Calculations on the gas-phase reaction GaH3(NH2Me) → GaH3 + MeNH2 with r2SCAN-D4//PBE0-D3(BJ) (remark: this method missed its lab check) yield a BDE_298 of 103.5 kJ mol⁻¹. With PBE0-D3(BJ), we obtain for the gas-phase reaction Ru(iPr-fmd)2 → Ru(iPr-fmd) + iPr-fmd (iPr-fmd: N,N'-diisopropylformamidinato) (remark: not checked against measurements; a ground state's spin is unsure) a BDE_298 of 425.2 kJ mol⁻¹ and an entropy of reaction, ΔS_rxn (T = 298 K, P = 1 bar) of 244 J/(mol K). With ωB97M(2)//PBE0-D3(BJ), we obtain for the gas-phase reaction BMe2(OPh) → BMe2 + OPh (remark: not checked against measurements) a BDE_298 of 500.9 kJ mol⁻¹. Calculations on the gas-phase reaction GaCl2(NHtBu) → GaCl2 + NHtBu with ωB97M(2)//PBE0-D3(BJ) (remark: not checked against measurements) yield a BDE_298 of 347.2 kJ mol⁻¹. With r2SCAN-D4//PBE0-D3(BJ), we obtain for the gas-phase reaction MgF2 → MgF + F (remark: not checked against measurements) a BDE_298 of 566.7 kJ mol⁻¹. Calculations on the gas-phase reaction Ir(MeCp)(C4H6) → Ir(C4H6) + MeCp (C4H6: butadiene) with PBE0-D3(BJ) (remark: not checked against measurements) yield a BDE_298 of 515.0 kJ mol⁻¹ and an entropy of reaction, ΔS_rxn (T = 298 K, P = 1 bar) of 221 J/(mol K). With CCSD(T)//PBE0-D3(BJ), we obtain for the gas-phase reaction Sn(NMe2)(OiPr)3 → Sn(NMe2)(OiPr)2 + OiPr (remark: not checked against measurements; the program warned about an electronic state) a BDE_298 of 379.8 kJ mol⁻¹. With CCSD(T)//PBE0-D3(BJ), we obtain for the gas-phase reaction Li(iPr-fmd) → Li + iPr-fmd (iPr-fmd: N,N'-diisopropylformamidinato) (remark: not checked against measurements) a BDE_298 of 385.3 kJ mol⁻¹. Calculations on the gas-phase reaction TiMe2 → TiMe + Me with PBE0-D3(BJ) yield a BDE_298 of 253.9 kJ mol⁻¹ and an entropy of reaction, ΔS_rxn (T = 298 K, P = 1 bar) of 127 J/(mol K). Calculations on the gas-phase reaction GaMe2(CH2SiMe3) → GaMe2 + CH2SiMe3 with r2SCAN-D4//PBE0-D3(BJ) (remark: not checked against measurements) yield a BDE_298 of 298.9 kJ mol⁻¹. Calculations on the gas-phase reaction Cu(hfac)2 → Cu(hfac) + hfac (hfac: hexafluoroacetylacetonato) with r2SCAN-D4//PBE0-D3(BJ) (remark: not checked against measurements) yield a BDE_298 of 347.7 kJ mol⁻¹. Calculations on the gas-phase reaction Ti(OMe)3(OtBu) → Ti(OMe)2(OtBu) + OMe with CCSD(T)//PBE0-D3(BJ) (remark: not checked against measurements) yield a BDE_298 of 400.1 kJ mol⁻¹. With CCSD(T)//PBE0-D3(BJ), we obtain for the gas-phase reaction BH3(thf) → BH3 + THF (thf: tetrahydrofuran) a BDE_298 of 86.4 kJ mol⁻¹. With ωB97M-V//PBE0-D3(BJ), we obtain for the gas-phase reaction CoBr → Co + Br a BDE_298 of 290.2 kJ mol⁻¹, a Gibbs free energy change of the reaction at 298 K and 1 bar of 260 kJ mol⁻¹, a Gibbs free energy change of the reaction at 500 K and 1 bar of 240 kJ mol⁻¹ and a Gibbs free energy change of the reaction at 700 K and 1 bar of 219 kJ mol⁻¹. Calculations on the gas-phase reaction VOCl3 → VCl3 + O with ωB97M-V//PBE0-D3(BJ) (remark: not checked against measurements; unsure, as CCSD(T) disagrees) yield a BDE_298 of 489.6 kJ mol⁻¹, a Gibbs free energy change of the reaction at 298 K and 1 bar of 442 kJ mol⁻¹, a Gibbs free energy change of the reaction at 500 K and 1 bar of 410 kJ mol⁻¹ and a Gibbs free energy change of the reaction at 700 K and 1 bar of 378 kJ mol⁻¹. Calculations on the gas-phase reaction ReCp(C2H4)(CO)2 → ReCp(CO)2 + C2H4 with ωB97M-V//PBE0-D3(BJ) (remark: not checked against measurements) yield a BDE_298 of 218.3 kJ mol⁻¹, a Gibbs free energy change of the reaction at 298 K and 1 bar of 168 kJ mol⁻¹, a Gibbs free energy change of the reaction at 500 K and 1 bar of 133 kJ mol⁻¹ and a Gibbs free energy change of the reaction at 700 K and 1 bar of 100 kJ mol⁻¹. With ωB97M(2)//PBE0-D3(BJ), we obtain for the gas-phase reaction SbMe2(NHtBu) → SbMe2 + NHtBu (remark: not checked against measurements) a BDE_298 of 259.4 kJ mol⁻¹. With ωB97M-V//PBE0-D3(BJ), we obtain for the gas-phase reaction AuMe(PF3) → AuMe + PF3 (remark: this method missed its lab check) a BDE_298 of 139.3 kJ mol⁻¹, a Gibbs free energy change of the reaction at 298 K and 1 bar of 94 kJ mol⁻¹, a Gibbs free energy change of the reaction at 500 K and 1 bar of 62 kJ mol⁻¹ and a Gibbs free energy change of the reaction at 700 K and 1 bar of 30 kJ mol⁻¹. Calculations on the gas-phase reaction FeCl2 → FeCl + Cl with PBE0-D3(BJ) (remark: a ground state's spin is unsure) yield a BDE_298 of 470.2 kJ mol⁻¹ and an entropy of reaction, ΔS_rxn (T = 298 K, P = 1 bar) of 124 J/(mol K). With CCSD(T)//PBE0-D3(BJ), we obtain for the gas-phase reaction InMe(OH)2 → InMe(OH) + OH (remark: not checked against measurements) a BDE_298 of 368.6 kJ mol⁻¹. Calculations on the gas-phase reaction Ga(dmae) → Ga + dmae (dmae: 2-dimethylaminoethoxo) with ωB97M-V//PBE0-D3(BJ) (remark: not checked against measurements) yield a BDE_298 of 425.6 kJ mol⁻¹, a Gibbs free energy change of the reaction at 298 K and 1 bar of 385 kJ mol⁻¹, a Gibbs free energy change of the reaction at 500 K and 1 bar of 356 kJ mol⁻¹ and a Gibbs free energy change of the reaction at 700 K and 1 bar of 327 kJ mol⁻¹. Calculations on the gas-phase reaction Zn(iPr)2 → Zn(iPr) + iPr with CCSD(T)//PBE0-D3(BJ) (remark: the same calculation in ωB97M-V missed its lab check) yield a BDE_298 of 268.3 kJ mol⁻¹. Calculations on the gas-phase reaction MnBr → Mn + Br with ωB97M-V//PBE0-D3(BJ) yield a BDE_298 of 260.8 kJ mol⁻¹, a Gibbs free energy change of the reaction at 298 K and 1 bar of 236 kJ mol⁻¹, a Gibbs free energy change of the reaction at 500 K and 1 bar of 219 kJ mol⁻¹ and a Gibbs free energy change of the reaction at 700 K and 1 bar of 201 kJ mol⁻¹.